DFT results

Crystal, Case, Theory, N↑ − N↓ summed over all Fe atoms [electrons], N↑ − N↓ summed over all In atoms [electrons], N↑ − N↓ summed over all Si atoms [electrons]
c-elemental silicon, "complex formed by substitutional indium and iron in an interstitial position, charge +1, spin 2, about Cs symmetry", r²SCAN on HSE06 geometries, 2.70, 0.09, 1.22